Task: estimate the r2SCAN meta-GGA result for IrPb [P6_3/mmc, hexagonal].
Answer: bulk modulus B0 144 GPa

Task: estimate the r2SCAN meta-GGA result for YAl2Si2 [P-3m1].
Answer: bulk modulus B0 83 GPa

Q: What does r2SCAN meta-GGA give for MnRuAl2 [Fm-3m, cubic]?
A: The bulk modulus B0 is 152 GPa.

Task: estimate the r2SCAN meta-GGA result for cubic Laves phase LuIr2.
Answer: bulk modulus B0 226 GPa

Task: estimate the DFT (PBE) result for C15b Laves phase MgCu4Sn.
Answer: bulk modulus B0 101 GPa

Q: What does r2SCAN meta-GGA give for Y2RhTl8 [P4/mmm, tetragonal]?
A: The bulk modulus B0 is 60 GPa.

Task: estimate the r2SCAN meta-GGA result for Ni3Pt3GeSi2 [P-62m, hexagonal] (no spin).
Answer: bulk modulus B0 219 GPa

Q: What does DFT (PBE) give for NaIn2GaF6 [Fm-3m, cubic]?
A: The bulk modulus B0 is 41 GPa.